Pb2Sn4Se3Te3 (P2/m), neutral Se-on-Pb antisite (next to 4 Se and 2 Te), 24-atom cell, from the pure elements by GGA-PBE → ΔEf 1.97 eV